First-principles data

We ran DFT-HSE06 on orthorhombic Pt2CoMo in Cmcm, No. 63 (remark: doubtful) and found that its volume per atom is 14.5 Å³/atom.
When K2NbSbO6 in Fm-3m is calculated with DFT-PBEsol, the calculated band-gap energy is 2.30 eV.
When alpha-GeTe in R3m, No. 160 (under +1.8% shear between [11-20] and [1-100]) is calculated with PET-OMAD-S (machine-learned potential), the strain energy Es is 0.890 meV atom⁻¹ and the shear stress σs is 0.602 GPa.
We ran BLYP on GaB2NSb2 in P3m1 and found that its volume per atom is 17.6 Å³/atom.
When trigonal Cr5TiSe6 in P-31m, No. 162 is calculated with PBEsol+SOC (remark: doubtful), the magnetic moment per atom is 1.33 μ_B/atom.
When tetragonal V3ZrTi4Ge4 in I-42m, No. 121 is calculated with PET-MAD-S 1.6 (machine-learned potential), the highest zone-center phonon frequency of the computed cell is 340.1 1/cm and the E_mix (ref. TiVGe and TiZrGe, both P4/nmm) is 39.97 meV atom⁻¹.
We ran PET-OMat-S (machine-learned potential) on MgZn2S2Se in P3m1 (-1% biaxial strain in the (0001) plane) and found that its mean κ_lat (T = 300 K) is 12.56 W/(m K), its lattice thermal conductivity κ⊥ (normal to c) at 300 K is 13.92 W/(m K), its lattice thermal conductivity κL along c at 300 K is 9.845 W/(m K) and its average κL at 300 K (isotopically pure) is 13.15 W/(m K).
We ran HISS on cubic Cd2Si in Fm-3m, No. 225 and found that its calculated band-gap energy is 0.00 eV.
We ran PET-OMat-S (machine-learned potential) on tetragonal ZrHfSi in P4/nmm, No. 129 and found that its volume per atom is 19.3 Å³/atom.
When monoclinic RhV in P2/m, No. 10 (+2% (001) biaxial strain) is calculated with PET-OMat-S (machine-learned potential), the strain energy Es is 12.29 meV atom⁻¹ and the ⟨σ∥⟩ (tension positive) is 6.870 GPa.
We ran DFT-r2SCAN on cubic CaSiO3 perovskite in Pm-3m (-1% uniaxial strain along [001]) and found that its calculated band-gap energy is 4.94 eV.
When tetragonal Al2SiS in I-42d, No. 122 is calculated with DFT-r2SCAN, the bulk modulus B0 is 72 GPa.